Calculated properties

| formula | space group | case | theory | remark | result |
|---|---|---|---|---|---|
| monoclinic Mg2C3 | C2/m, monoclinic | - | DFT-PBEsol | - | V/N 10.8 Å3/atom |
| hexagonal CaAg2In (10-10) | P6_3/mmc, hexagonal | 12.3 Å slab | WC | doubtful: it includes the strain energy of another functional's geometry | surface formation energy 1.15 J/m² |
| monoclinic InAsS2Se2 | C2, monoclinic | - | PET-OMat-S+D3(BJ) (machine-learned potential) | - | V/N 26.4 Å3/atom |
| Ag2SbAlTe4 | I-4 | Zn substituting for Ag (site 2 of 2), 1 in 10 | DFT-HSE06 | - | calculated largest energy gap near the Fermi level 0.827 eV; maximum local spin moment 0.066 μ_B |
| ZrPd2Zn2 | - | slab model of the (100) surface, slab thickness of about 11 Å, surface indexed in the ordered cell | TM | - | DOS within ~0.2 eV of EF 0.699 states/eV per atom |
| monoclinic NaHgSe | C2/m, monoclinic | Na_Hg^{×}, 24-atom host supercell | TM | - | calculated largest energy gap near the Fermi level 0.624 eV; calculated energy separation between the highest filled and lowest empty states 0.359 eV |
| orthorhombic Sn5Ge8Si | Imm2, orthorhombic | - | DFT-r2SCAN | - | DOS within ~0.4 eV of EF 0.066 states/eV per atom |
| monoclinic CdHg3Zn2Te6 | Pm, monoclinic | Bi_Te (site 3 of 6), 1-in-12 replacement | DFT-r2SCAN | - | lattice parameter along the a axis 7.920 Å; b 4.473 Å; c-axis length 11.21 Å; mean distance between the dopant and its 4 nearest neighbours 2.784 Å; relative change in mean atomic volume 0.359 % |
| hexagonal CoCu2 (11-20) | P-6m2, hexagonal | 6.2 Å slab | HSEsol | - | net magnetization 0.65 Bohr magnetons per atom |
| rhombohedral RbRuCl6 | R-3m, rhombohedral | Br_Cl, 1-in-24 replacement | DFT-HSE06 | - | calculated largest energy gap near the Fermi level 1.657 eV; calculated energy separation between the highest filled and lowest empty states 1.657 eV; total spin moment per cell 0.000 μ_B; maximum local spin moment 2.041 μ_B |
| orthorhombic ordered V3W0.5Mo0.5 | Amm2, orthorhombic | H_i^{×}, 32-atom cell, chemical potentials of the pure elements | DFT-PBEsol | - | ΔEf -0.28 eV |
| L12 Pt3Sn | Pm-3m, cubic | Ag_Sn, 1-in-8 replacement | DFT-r2SCAN | - | DOS within ~0.4 eV of EF 0.464 states/eV per atom |